[r2SCAN+U] Y7TiGeW7O32 (space group P1): compression modulus = 149 GPa
[HSE06] V2Se9 (space group C2/c): calculated smallest direct band-gap energy E_g,dir = 1.74 eV
[PBEsol] Nd2NiSn (space group Cmcm), (170) face, without spin polarization: surface energy per unit area = 1.0 J m-2
[r2SCAN] Pa2GeO6 (space group Cm): compression modulus = 136 GPa
[r2SCAN+rVV10] CsXe34I (space group P-6m2), (11-22) face: surface energy per unit area = 0.1 J m-2
[r2SCAN] Mn2Fe3Sb4 (space group P4_2/m): ΔE_f = 0.0 eV per atom
[r2SCAN+rVV10] Ca6Ni2Zn3As6 (space group P-62m): crystallographic density D_x = 4.61 g/cm3, energy above the convex hull of competing phases = 131 meV atom⁻¹, cohesion energy = 3.64 eV per atom, density of states at the Fermi level = 0.34 per eV per atom
[r2SCAN] BaCuSeCl (space group P4/nmm): shear modulus G = 12 GPa, Young's modulus (Y) = 32 GPa